Simulation summary

Task: estimate the RPBE//r2SCAN+rVV10 result for the initially bare (110) surface of rutile GeO<sub>2</sub> after exchanging 5.6 oxygen atoms per square nanometer for 2 bromine atoms apiece (1.07 nm² slab cell) (remark: a rebuilt layer, which a real surface needn't reach; sensitive to the slab's thickness).
Answer: change in the vacuum level from the unmodified surface, with potentials aligned deep in the slab -0.81 eV